DFT results

Q: What does r²SCAN give for SrCaAl2O6 (P4/mmm) (+0.75% uniaxial strain along [001])?
A: The computed band gap E_g is 0.00 eV.

Q: What does r²SCAN+rVV10 give for Ni2P2S3Se3 (No. 146) (remark: doubtful)?
A: The directionally averaged hole effective mass (harmonic mean) is 1.133 m0.

Task: estimate the PBE+D3(BJ) result for PbMnI4 (No. 166).
Answer: formation energy from the elements -0.83 eV/atom

Task: estimate the PET-OMat-S+D3(BJ) (machine-learned potential) result for Sn3Ge3Si6N16 (No. 1) (ε_biax = -2.25% in the (010) plane, all other strains zero).
Answer: energy difference ΔE with respect to the unstrained lattice 17.11 meV/atom and average in-plane stress (tensile positive) -10.27 GPa